Calculated properties

| formula | case | theory | remark | result |
|---|---|---|---|---|
| CH3C(CH2)NH2* → CH3C(CH)NH2* + H* step on a θ-CuAl2(101) slab with mixed Al/Cu termination | - | harmonic transition-state theory on optB88-vdW//rev-vdW-DF2 | the same calculation in rev-vdW-DF2 missed its lab check on barriers | log₁₀ of the forward rate constant k_f (s⁻¹) at 200 °C 1.7; log₁₀ of the forward rate constant k_f (s⁻¹) at 300 °C 3.7; log₁₀ of the forward rate constant k_f (s⁻¹) at 400 °C 5.2; log10 of the backward rate constant in site⁻¹ s⁻¹ at 300 °C and unit coverages 3.4; log10 of the probability of reaction per surface impingement from the gas at 300 °C -5.0 |
| reaction Rh(hfac)(CO)2* → Rh(CO)2* + hfac* on Rh(211) precovered with 5.6 Al per nm² | 1.78 nm² cell, hfac: hexafluoroacetylacetonate | harmonic transition-state theory on RPBE//rev-vdW-DF2 | it may split as it lands; may be too fast, as any rise to the separated fragments isn't counted; DFT didn't follow the whole path | log₁₀ of the forward rate constant k_f (s⁻¹) at 200 °C -8.9; log₁₀ of the forward rate constant k_f (s⁻¹) at 300 °C -5.0; log₁₀ of the forward rate constant k_f (s⁻¹) at 400 °C -2.2 |
| MoO2I2(a) → MoO2I(a) + I(a) on the Mo(110) surface with a preadsorbed hydrogen density of 10.7 atoms/nm² | cell cross-section 1.12 nm^2 | harmonic transition-state theory on rev-vdW-DF2 | this method missed its lab check on clean surfaces' barriers; it may split as it lands; may be too fast, as any rise to the separated fragments isn't counted | log₁₀ of the forward rate constant k_f (s⁻¹) at 200 °C 11.3; log₁₀ of the forward rate constant k_f (s⁻¹) at 300 °C 11.5; log₁₀ of the forward rate constant k_f (s⁻¹) at 400 °C 11.6 |
| dissociation step Co(CH2CHCH2)(CO)3(ad) → Co(CO)3(ad) + CH2CHCH2(ad) on Co/Si-terminated CoSi(100) precovered with 14.1 × 10¹⁴ Si atoms/cm² | cell cross-section 1.56 nm^2 | harmonic transition-state theory on RPBE//rev-vdW-DF2 | the surface itself rearranges; the barrier may be far too high, as the path may not begin at the reactant's lowest pose; DFT didn't follow the whole path; may be too fast, as any rise to the separated fragments isn't counted; the reactant is unbound in this method, so this means little | log₁₀ of the forward rate constant k_f (s⁻¹) at 200 °C 6.6; log₁₀ of the forward rate constant k_f (s⁻¹) at 300 °C 7.9; log₁₀ of the forward rate constant k_f (s⁻¹) at 400 °C 8.9 |
| reaction Ni(iPr-dad)2* → Ni(iPr-dad)* + iPr-dad* on Al/Ni-terminated NiAl(110) precovered with 7.3 CH3 per nm² | 1.64 nm² cell, iPr-dad: 1,4-diisopropyl-1,4-diazabutadiene | harmonic transition-state theory on RPBE//rev-vdW-DF2 | may be too fast, as any rise to the separated fragments isn't counted; the reactant is unbound in this method, so this means little | log₁₀ of the forward rate constant k_f (s⁻¹) at 200 °C -10.9; log₁₀ of the forward rate constant k_f (s⁻¹) at 300 °C -6.7; log₁₀ of the forward rate constant k_f (s⁻¹) at 400 °C -3.7 |
| reaction IrCl(CO)3* + Zn* → Ir(CO)3* + ZnCl* on Ir(111) precovered with 15.5 Zn per nm² | cell cross-section 1.03 nm^2 | harmonic transition-state theory on rev-vdW-DF2 | this method missed its lab check on clean surfaces' barriers; it may split as it lands; the barrier may be too low, as DFT didn't follow the whole path; DFT didn't follow the whole path; may be too fast, as any rise to the separated fragments isn't counted | log10 of the forward reaction rate per site in s⁻¹ at unit coverages and 200 °C 10.7; log10 of the forward reaction rate per site in s⁻¹ at unit coverages and 300 °C 10.9; log10 of the forward reaction rate per site in s⁻¹ at unit coverages and 400 °C 11.1 |
| reaction Zr(N(CH3)2)2(Cp)* → Zr(N(CH3)2)(Cp)* + N(CH3)2* on Al-terminated D023-ZrAl3(110) | - | harmonic transition-state theory on r2SCAN+rVV10//rev-vdW-DF2 | the same calculation in rev-vdW-DF2 missed its lab check on barriers | log₁₀ of the forward rate constant k_f (s⁻¹) at 200 °C 4.2; log₁₀ of the forward rate constant k_f (s⁻¹) at 300 °C 5.9; log₁₀ of the forward rate constant k_f (s⁻¹) at 400 °C 7.1; log10 of the backward rate constant in site⁻¹ s⁻¹ at 300 °C and unit coverages -2.2 |
| reaction Ru(cyclo[C(CH2CH2)CHCHCHCH])(EtCp)* → Ru(EtCp)* + cyclo[C(CH2CH2)CHCHCHCH]* on Ru(10-11) | - | harmonic transition-state theory on r2SCAN+rVV10//rev-vdW-DF2 | the same calculation in rev-vdW-DF2 missed its lab check on barriers; an adsorbate's ring lies on the surface, and has nearly left its metal | log₁₀ of the forward rate constant k_f (s⁻¹) at 200 °C 10.1; log₁₀ of the forward rate constant k_f (s⁻¹) at 300 °C 10.7; log₁₀ of the forward rate constant k_f (s⁻¹) at 400 °C 11.0 |
| dissociation step HCp(ad) → Cp(ad) + H(ad) on the Al/Ru termination of RuAl(110) | - | harmonic transition-state theory on rev-vdW-DF2 | this method missed its lab check on barriers | log₁₀ of the forward rate constant k_f (s⁻¹) at 200 °C 8.9; log₁₀ of the forward rate constant k_f (s⁻¹) at 300 °C 9.6; log₁₀ of the forward rate constant k_f (s⁻¹) at 400 °C 10.1; log10 of the backward rate constant in site⁻¹ s⁻¹ at 300 °C and unit coverages 5.3; log10 of the probability of reaction per surface impingement from the gas at 300 °C 0.0 |
| the reaction SiH4* → SiH3* + H* on Si-terminated tetragonal MoSi2(112) precovered with 4.0 PF3 per nm² | 1.24 nm² cell | harmonic transition-state theory on optB88-vdW//rev-vdW-DF2 | the same calculation in rev-vdW-DF2 missed its lab check on clean surfaces' barriers; the surface itself rearranges; the layer rearranges into a lower form than its reference; an adsorbed state may be short-lived; the layer has a lower arrangement that the search missed; counts from the reactant's rearranged layer; the top may be too high, as its layer is in a higher form than the reactant's; the search may have missed a lower arrangement of the layer | log₁₀ of the forward rate constant k_f (s⁻¹) at 200 °C 1.8; log₁₀ of the forward rate constant k_f (s⁻¹) at 300 °C 3.6; log₁₀ of the forward rate constant k_f (s⁻¹) at 400 °C 4.8 |
| cleavage of the ring–SiH3 bond in cyclo[C(CH2CH3)(SiH3)CHCHCHCH]*, giving (EtCp)* and SiH3*, on the (010) face of NiSi terminated by Ni/Si (axes b < a < c) | - | harmonic transition-state theory on r2SCAN+rVV10//rev-vdW-DF2 | the same calculation in rev-vdW-DF2 missed its lab check on barriers | log₁₀ of the forward rate constant k_f (s⁻¹) at 200 °C -1.2; log₁₀ of the forward rate constant k_f (s⁻¹) at 300 °C 1.4; log₁₀ of the forward rate constant k_f (s⁻¹) at 400 °C 3.3; log10 of the probability of reaction per surface impingement from the gas at 300 °C 0.0 |
| reaction NiCp(NO)* → Ni(cyclo[CCHCHCHCH])(NO)* + H* on Ni-terminated δ-Ni2Si(100) (axes b < a < c) precovered with 4.8 I per nm² | cell cross-section 1.05 nm^2 | harmonic transition-state theory on RPBE//rev-vdW-DF2 | may be too fast, as any rise to the separated fragments isn't counted; the reactant is unbound in this method, so this means little | log₁₀ of the forward rate constant k_f (s⁻¹) at 200 °C 2.4; log₁₀ of the forward rate constant k_f (s⁻¹) at 300 °C 4.3; log₁₀ of the forward rate constant k_f (s⁻¹) at 400 °C 5.6 |